According to HSE06 on r²SCAN geometries, the recoil ejection of Br from the surface of initially clean asymmetric-dimer Si(100)-p(2×2) with HBr added to a coverage of 0.8 × 10¹⁴ cm⁻² (primary knock-on atom Br in the topmost position, 1 Br–Si bond to the slab, directed along the normal toward vacuum, 1.18 nm² cell, 0 K) (remark: the same calculation in r2SCAN missed its lab check on differences between elements' cohesive energies) has an energy cost of removing a neutral bromine atom with all atomic positions fixed of 3.60 eV.